Simulation summary

Ti₂Cu₃ [P4/nmm, no. 129] | r2SCAN | lattice constant a: 3.118 Å | lattice constant c: 13.93 Å | density: 7.025 g/cm³ | mean distance to the nearest neighbour: 2.569 Å | shortest distance from Cu to its first shell of neighbours: 2.529 Å | longest distance from Cu to its first shell of neighbours: 3.118 Å; vs measured: a = 3.137 Å (Ti2Cu3 type)
Li₅CoSeO₂ [P4/mmm, no. 123] | HSE06 (remark: doubtful: it includes the strain energy of another functional's geometry) | formation energy: -1.56 eV per atom
ScY₂GaN₄ [Cmmm, no. 65], in the ScIn₂GaN₄ lattice | B1WC | theoretical band gap: 1.33 eV
WV2C [Cmcm], +2% uniaxial strain along [100] | r2SCAN | density of states within about 0.2 eV of the Fermi level: 0.450 states/eV per atom | energy relative to the unstrained cell: 4.744 meV/atom | uniaxial stress, positive in tension: 6.911 GPa
Li₂Al₂SeS₃ [Amm2, no. 38], P1 atomic arrangement with 50% mixed pairs | BLYP | electron effective mass: 0.30 electron masses
WRu₆Ti₅ [Cmmm, no. 65] | PBEsol | density of states within about 0.4 eV of the Fermi level: 0.759 states/eV per atom | shear modulus (Hill average): 111.6 GPa | Young's modulus (Hill average): 291.3 GPa | Poisson's ratio (Hill average): 0.305 | longitudinal speed of sound in a polycrystal: 6.295 km/s | transverse speed of sound in a polycrystal: 3.336 km/s
CsHBr₂ [I4/mcm, no. 140] | SG4 (remark: doubtful) | hole mass (harmonic mean over directions): 1.247 m_e
MgCd₂Zn₄Te₇ [R3m, no. 160] | HSE06 | theoretical smallest direct gap: 1.779 eV